Computed values

r2SCAN gives SnCd<sub>3</sub>Se<sub>2</sub>Te<sub>2</sub> (space group C2/m, monoclinic) an enthalpy of formation of -0.47 eV/atom.